1. AlZr2C MAX phase [P63/mmc], neutral Al-on-Zr antisite (AlZr), 32-atom cell: PBEsol DOS within ~0.4 eV of E_F 0.415 states/eV per atom